DFT results

| formula | space group | case | functional | remark | result |
|---|---|---|---|---|---|
| SiO<sub>2</sub> on the {0001} faces of 4H-SiC (structural model 3) | - | C atom (bonded to 4 Si at 1.90 to 1.96 Å; 1.9 Å from the defect's centre; 1.2 Å into the 4H-SiC from the interface at the Si face (0001) of 4H-SiC) at a Si dangling bond (backed by three C) (charge 0; spin moment 1 μB; 0.7 Å into the 4H-SiC from the interface at the Si face (0001) of 4H-SiC) in a stack | HSE06 | one small model of the interface | ground-state C partial charge from intrinsic atomic orbitals -1.03 e |
| amorphous InGaZnO<sub>4</sub> quenched at 3 K/ps | - | Ga atom (bonded to 4 O; 3.58 Å from the defect) at an O vacancy (charge +2; the missing O was bonded to 1 In, 1 Ga and 2 Zn; nearest metals Zn at 2.1 Å, In at 2.2 Å, Zn at 2.3 Å, Ga at 2.6 Å and Ga at 3.6 Å) | HSE06 on r²SCAN geometries | such values missed their lab check; a learned potential made the glass; includes a lasting rearrangement of the glass | ⁷¹Ga C_Q -6.7 MHz |
| alpha-quartz SiO2 | P3221 | interstitial Ag, net spin 0 μB at charge +1 and 1 μB at charge 0 | HISS | one charge is never the lowest (negative U); one vibration describes it poorly; from an extrapolated curve; such barriers missed their lab check, and real ones can be far lower | E<sub>b</sub>,n (classical, CC diagram, q = +1 before capture) 0.14 eV |
| gas-phase abstraction pathway from BBr<sub>3</sub> + CH<sub>3</sub> to BBr<sub>2</sub> + CH<sub>3</sub>Br | - | - | ωB97M-V//ωB97X-D3(BJ) | - | molar reaction enthalpy Δ<sub>r</sub>H at T = 298 K 125.5 kJ/mol; ΔG<sub>rxn</sub> (100 °C, 1 bar) 118.2 kJ/mol; ΔG<sub>rxn</sub> (200 °C, 1 bar) 116.7 kJ/mol; ΔG<sub>rxn</sub> (300 °C, 1 bar) 115.4 kJ/mol; ΔG<sub>rxn</sub> (400 °C, 1 bar) 114.2 kJ/mol |